## La2In2Zn2TeSe5 (Pm)
DFT-r2SCAN results
directional harmonic mean hole mass ⟨1/mh*⟩⁻¹: 0.591 mₑ
Voigt–Reuss–Hill shear modulus: 13.62 GPa
polycrystalline Young's modulus (Hill): 33.43 GPa
enthalpy of mixing ΔH_mix from the P21/m end members LaInZnTe3 and LaInZnSe3: 7.290 meV per atom
Hill-averaged Poisson ratio: 0.227
polycrystalline P-wave velocity: 2.759 km s⁻¹